formula & symmetry & case & method & remark & result \\
\hline
InGaZnO4 in the amorphous phase & - & O atom (bonded to 3 Ga; 2.70 Å from the defect) at an O vacancy holding one H (charge +1; as H on metal; the missing O was bonded to 1 In, 2 Ga and 1 Zn; nearest metals Ga at 1.9 Å, Zn at 2.1 Å, In at 2.3 Å, Ga at 2.5 Å and Ga at 2.9 Å) & HSE06 on r²SCAN geometries & such values missed their lab check; a learned potential made the glass & nuclear quadrupole coupling constant C_Q of ¹⁷O 5.67 MHz \\
Ni2BaP2 & I4/mmm & r2SCAN structure & HSE06 & - & ballistic conductance per unit area across the (001) plane 0.331 ×10¹⁵ S/m²; ballistic conductance per unit area across the (100) plane 0.798 ×10¹⁵ S/m²; ballistic conductance per unit area across the (110) plane 0.784 ×10¹⁵ S/m²; ballistic conductance per unit area across the (101) plane 0.775 ×10¹⁵ S/m²; ballistic conductance per unit area across the (111) plane 0.771 ×10¹⁵ S/m² \\
H-terminated Si(110) & - & reaction GeH2(g) + H* → GeH3* (insertion in a surface bond) at a surface Si atom, 1.25 nm² cell & rev-vdW-DF2//r²SCAN+rVV10 & not checked against measurements & energy of adsorption before reaction, with negative values for bound states -0.82 eV; energy change on going from the separated reactants to the product -1.90 eV \\
5-layer stack of WSe2 in AbA BcB CbC BaB AcA stacking & - & sites lettered from the bottom, anions in capitals & HSE06 on r²SCAN+rVV10 geometries & not checked against measurements & calculated electronic band gap 1.6 eV \\
wurtzite zinc(II) oxide & - & chromium atom occupying a zinc lattice site, charge +2, spin 1, about C3v symmetry, nucleus: Zn with 4 O at 1.93 to 2.13 Å, 3.27 Å from the atom with the most spin, mean of 3 alike & DD-PBE0 on HSE06 geometries & the isotropic part lacks core polarization & ⁶⁷Zn Fermi contact parameter a 1.96 MHz; b(⁶⁷Zn) (hyperfine convention A∥ = a + 2b) 0.26 MHz \\
bare, unpassivated amorphous Al2O3 & - & surface Al atom (bonded to 4 O, and to O of the adsorbate; 2.4 Å below the adsorbate-free surface's top heavy atom) beside intact adsorbed H2O, coverage 0.90 per nm² & HSE06 ΔSCF on r²SCAN+rVV10 geometries & one small patch, and a learned potential made the glass; its calibration, in a metal, may not carry over; at best metastable, as a reacted form is lower & Al 2p3/2 core ionization energy (relative to the vacuum level of the surface with no adsorbate, calibrated using one experimental peak) 80.35 eV \\
amorphous In-Ga-Zn oxide (In:Ga:Zn = 1:3:6) & - & O atom (bonded to 4 Zn; 3.51 Å from the defect) at an O vacancy holding one H (charge +1; as H on metal; the missing O was bonded to 2 Ga and 2 Zn; nearest metals Ga at 1.8 Å, Ga at 2.3 Å, Zn at 2.3 Å, Zn at 2.5 Å and Zn at 3.2 Å) & r²SCAN & not checked against measurements; a learned potential made the glass; without the cell's charged background, about 0.2 eV higher per unit of positive charge; with the core hole its sign may differ & initial-state O 1s core-level binding energy shift relative to the O average in the defect-free film 0.34 eV; O 1s binding energy shift without final-state effects, relative to the same atom in the absence of the defect 0.20 eV \\
methyl-terminated amorphous SiO2 with residual OH (2.8 Si-CH3 and 1.4 OH per nm²), a model of SiOCH & - & reaction PH2(tBu) → C4H10P* + H* (by P-H scission, with the H going to the surface's O, opening one of the surface's Si-O bonds; PH2(tBu) = (tert-butyl)phosphine), 1.45 nm² cell, gas at 10 Pa & transition-state theory on HSE06-D3(BJ)//r²SCAN+rVV10 & r2SCAN+rVV10 missed its lab check on sticking probabilities; one patch of a glass that a learned potential made; the slab may have a lower form; with estimated vibrations & log10 k_fwd (k_fwd in s⁻¹, adsorbed reactant) at 250 °C -17.7 \\